DFT results

r2SCAN+rVV10 shifted to the HSE06 gap gives C₁₅H₁₅ClN₄O₄ [P1̄] a long-wavelength refractive index of 2.04, a high-frequency dielectric constant of 4.15, an optical constant n at 589 nm of 2.74, a birefringence Δn at long wavelengths of 1.052, a birefringence value (Δn) at λ = 589 nm of 2.451 and an absorption threshold for vertical transitions at α = 1 μm⁻¹ of 2.20 eV.
r2SCAN+rVV10 gives SnSbTe₂ [P4/mmm] a Sn 5s PDOS at E_F (states/eV/Sn atom) of 0.054, a Sn 5p PDOS at E_F (states/eV/Sn atom) of 0.39, a Sb 5s PDOS at E_F (states/eV/Sb atom) of 0.023, a Sb 5p PDOS at E_F (states/eV/Sb atom) of 1.22, a Te 5s PDOS at E_F (states/eV/Te atom) of 0.075 and a Te 5p PDOS at E_F (states/eV/Te atom) of 0.21.
r2SCAN gives SrCdGe [Pnma] a real permittivity ε′ at 633 nm of 13 and an imaginary part of the dielectric function at 633 nm of 23.
r2SCAN gives sainfeldite (Ca₅(HAsO₄)₂(AsO₄)₂·4H₂O) a H 1s PDOS per atom integrated over occupied states of 0.4, a DOS-weighted average of E − E_VBM over occupied H 1s states of -6.79 eV, an As 4s PDOS per atom integrated over occupied states of 0.5, a DOS-weighted average of E − E_VBM over occupied As 4s states of -7.87 eV, an As 4p PDOS per atom integrated over occupied states of 1.2 and a DOS-weighted average of E − E_VBM over occupied As 4p states of -4.03 eV.
r2SCAN+rVV10 gives S₄I₂O₁₅ [P1] an elastic constant C44 of 12.1 GPa, an elastic constant C55 of 15.1 GPa, an elastic constant C66 of 13.3 GPa, an elastic constant C14 of 1.0 GPa, an elastic constant C15 of 0.2 GPa and an elastic constant C16 of -3.1 GPa.
r2SCAN gives LaAc(AsO₄)₂ [I4̄m2] a m_e* in the ab plane of 0.55 m0 and a m_e*[001] of 0.49 m0.
r2SCAN predicts that Ni6IrPt [P4/mmm] has a G of 99.6 GPa, a Young's modulus of 261 GPa, a negative ratio of transverse to axial strain of 0.31, a volumetric mass density of 13 g/cc, a bulk modulus of 230 GPa and a universal anisotropy index A^U of 0.59.
r2SCAN gives Ca₂GdRuO₆ [Pc] an electron band mass of 2.50 m0.
r2SCAN predicts that Mg₄Pd₃Zn [P4/mmm] has a Pd 4d PDOS per atom integrated over occupied states of 9.7, a Pd 4d-band center vs. E_F (occupied states) of -3.24 eV, a Zn 3d PDOS per atom integrated over occupied states of 10 and a Zn 3d-band center vs. E_F (occupied states) of -7.61 eV.
r2SCAN gives YFeC [Imma] a calculated band gap of 0.00 eV.
r2SCAN predicts that Sr2InReN4 [P-1] has a bandgap pressure coefficient α_P of -43.1 meV/GPa, a calculated slope of E_g versus the natural logarithm of volume of 2.45 eV and a bulk modulus of 56.8 GPa.
r2SCAN+rVV10 gives C12H32Se2Si4 [P-1] an elastic constant C24 of -0.7 GPa, an elastic constant C25 of -0.7 GPa, an elastic constant C26 of -2.3 GPa, an elastic constant C34 of 3.5 GPa, an elastic constant C35 of 1.3 GPa and an elastic constant C36 of -0.3 GPa.
r2SCAN+U gives Fe3V2P6O24Te [P1] a modulus of the Fe atomic spin moment with SO coupling of 4.00 μB.
r2SCAN gives SmCr₂B₆ [Immm] an ω_p of 2.97 eV, a r.m.s. Fermi speed of 3.09 ×10⁵ m/s, a ρ_0 × λ of 18.7 ×10⁻¹⁶ Ω m², a lowest free-carrier plasma energy of 2.64 eV, a largest intraband plasma frequency of 3.43 eV and a figure of merit ρλ along the optimal transport axis of 14.5 ×10⁻¹⁶ Ω m².
r2SCAN predicts that Mg₅RhAu₆ [Immm] has an interband ε_2 at 3 eV of 7.7 and an interband ε_2 at 5 eV of 3.6.
r2SCAN+U gives Nb₂MoO₆ [C2/m] a Pugh's ratio B/G of 2.21, a compressional wave velocity of 7.35 km/s, a transverse sound velocity of 3.91 km/s, an average acoustic velocity of 4.36 km/s, a characteristic Debye temperature Θ of 586 K and a minimum lattice thermal conductivity κ_min of 1.7 W/(m K).